DFT results

| compound | space group | system | theory | average volume per atom [Å³ per atom] |
|---|---|---|---|---|
| trigonal In₄NPAs₂ | P3m1 | under 2 GPa pressure | TM | 23.3 |